First-principles data

Compound & System & Functional & Remark & ΔG° at 25 °C [kJ/mol] \\
\hline
aqueous conversion of [Mn(CH2N5)(OH)(H2O)4] (distorted octahedral, sextet, ligand bound by 1 ring N) to [Mn(CH2N5)(OH)(H2O)2] (tetrahedral, sextet, ligand bound by 1 ring N) & balanced by liquid water; ligand, in any protonation state: 5-aminotetrazolate & LC-ωPBE-D3(BJ)/SMD//B3LYP-D4 with no outer waters & not checked against measurements & -8.2 \\
aqueous conversion of [Ce(O2)(H2O)7]²⁺ (distorted tricapped trigonal prismatic, singlet, ligand bound by 2 O) to [Ce(O2)(H2O)6]²⁺ (dodecahedral, singlet, ligand bound by 2 O) & balanced by liquid water; ligand, in any protonation state: peroxide & PBE0-D3(BJ)/SMD//B3LYP-D4 with no outer waters & not checked against measurements & -10.4 \\